Computed values

r²SCAN+rVV10 gives orthorhombic Sr<sub>3</sub>AsN in Pnma, orthorhombic a nearest-neighbour bond length d(Sr–N) of 2.58 Å and a nearest-neighbour bond length d(Sr–As) of 3.17 Å.
r²SCAN+U predicts that rhombohedral BaNpCl<sub>6</sub> in R-3, rhombohedral has a nearest-neighbour bond length d(Np–Cl) of 2.62 Å and a nearest-neighbour bond length d(Ba–Cl) of 3.10 Å.